At the r2SCAN level, stannite CuZn2GaS4 shows a magnetic moment of 0.00 μB/atom.
According to r2SCAN, Ti4NbIn3 in I4/mmm, tetragonal has a magnetic moment of 0.00 μB/atom.
According to r2SCAN, Mn2RhGe3 in Cmmm, orthorhombic has a magnetic moment of 0.00 μB/atom.
At the HSE06 level, La2ZnPdO6 in P21/c shows a magnetic moment of 0.00 μB/atom.
According to r2SCAN+rVV10, AgZnGaSe3 in C222, orthorhombic has a magnetic moment of 0.00 μB/atom.
At the HSE06+D3 level, TiW17Se36 in P-6m2, hexagonal (remark: the magnetic order is undecided) shows a magnetic moment of 0.02 μB/atom.
At the r2SCANh level, Ga17O16(AsPO6)(AsO4)5 in P1 shows a magnetic moment of 0.00 μB/atom.
According to r2SCAN, Fe2CoGa4 in C2/m, monoclinic has a magnetic moment of 0.00 μB/atom.
According to HSE06, GaSiTe in R-3m, rhombohedral has a magnetic moment of 0.00 μB/atom.
According to r2SCAN+rVV10, Pt2Bi3Te in P-3m1, trigonal has a magnetic moment of 0.00 μB/atom.
According to r2SCAN, LaZn2 in Imma, orthorhombic has a magnetic moment of 0.00 μB/atom.
According to r2SCAN, Sc2TlC in P63/mmc has a magnetic moment of 0.00 μB/atom.